First-principles data

Compound	Symmetry	Case	Theory	Remark	Calculated band gap [eV]	measured
La5Ga	Cmmm	-	HSE06	-	0.00	-
MoO3-II	P21/m	+4.5% (001) biaxial strain	rVV10	-	2.26	unstrained MoO3 (Pnma): band gap = 2.9 eV
K2YBiS4	P2/m	+0.75% uniaxial strain along [100]	HSE06	-	2.84	-
triclinic CoAgGaSe2S	P1	-	PBEsol	not the ground state	0.00	-
tetragonal LiRb2TeF	P4/mmm	-	PBEsol+D3(BJ)	-	0.81	-
cubic ZrV4W	F-43m	-	PBEsol+SOC	-	0.00	-
tetragonal Rb2VF4	I4/mmm	-	LC-ωPBE	-	8.94	-
monoclinic RbSbO2	C2/c	-	HSE06	-	3.20	-